formula & system & functional & remark & Hirshfeld charge of the Sb atom (in the top atomic layer) [e] & Hirshfeld charge of the Sb atom (in the third atomic layer (between the dimer rows)) [e] & Hirshfeld charge of the Sb atom (in the third atomic layer (under a dimer row)) [e] & Hirshfeld charge of the Sb atom (in the fourth atomic layer (between the dimer rows)) [e] & Hirshfeld charge of the Sb atom (in the fourth atomic layer (under a dimer row)) [e] & Hirshfeld charge of the Sb atom (in the sixth atomic layer) [e] \\
\hline
H-terminated Si(001)-(2×1) slab with both in-plane lattice constants changed by −1.5% & neutral Sb atom on Si's site, 2.29 nm² cell & r²SCAN+rVV10 & a state is metallic, and so sensitive to the k-mesh & 0.23 & 0.15 & 0.14 & 0.15 & 0.14 & 0.15 \\